Simulation summary

With r2SCAN, we obtain for a neutral H vacancy in fluorite-type NbH2 (Fm-3m) (48-atom cell, Nb-rich) a defect formation energy of -0.10 eV.
With LDA, we obtain for the neutral mercury vacancy (VHg) in tetragonal Hg₂SSe (P4̄m2, tetragonal) (32-atom cell, from the pure elements) (remark: doubtful: it includes the strain energy of another functional's geometry) a defect formation energy of 2.73 eV.